Calculated properties

r2SCAN+D3(BJ) gives an atomically thin sheet of In$_5$GaSe$_6$ (space group Cm, monoclinic) (1 ML) (remark: doubtful) an ionization potential of 6.12 eV.
GGA-PBE predicts that Hf$_4$CN$_2$ (space group I4/mmm, tetragonal) has an electronic density of states near the Fermi level (within about 0.4 eV) of 0.420 states/eV per atom.